Simulation summary

alpha-AlF3 (No. 167), C at the Al position by r²SCAN with HSE06 band edges (remark: a charge may not be stable; an unsure finite-size correction; the host's gap may be too narrow; this method missed its lab check) -> (-4/-3) CTL above the VBM 10.23 eV, (-4/-3) CTL below the CBM 0.28 eV
α-quartz GeO2, S at the O position, total magnetic moment 0 μB for q = +2 and 1 μB for q = +1, metastable configuration at q = +1 by DD-r²SCAN + one-dimensional multiphonon theory with HSE06 coupling (remark: it has rearranged away from the named sites; the same atoms are lower as another defect; from an extrapolated curve; other routes probably dominate; such values missed their lab check badly, and real capture can be far faster) -> direct multiphonon-emission cross section for conduction-band electron capture at 300 K, q = +2 1.1e-19 cm²
monoclinic HfO2 (No. 14), Ti at the Hf position complexed with N at the O position, charge 0, spin 1/2, on the O site with 3 Hf at a mean 2.08 Å, about C1 symmetry, nucleus: Hf with 6 O at 2.04 to 2.24 Å and 1 N at 2.16 Å, 2.16 Å from the atom with the most spin by HSE (remark: hardly checked against measurements for such a metal; this charge is never the stable one; the isotropic part lacks core polarization) -> ¹⁷⁷Hf Fermi contact hyperfine interaction -18.4 MHz, ¹⁷⁷Hf dipolar HFC A_dip (A∥ = A_iso + 2A_dip) 1.24 MHz
In segregated at the Σ9 (114)[1-10] symmetric tilt grain boundary in fcc Cu, solute swapped for a Cu atom 3.6 Å from the plane of the boundary, one per 1.08 nm² of boundary area by r²SCAN (remark: this method missed its lab check) -> solute segregation energy, referenced to a substitutional site in bulk Cu (negative values favour segregation) -0.21 eV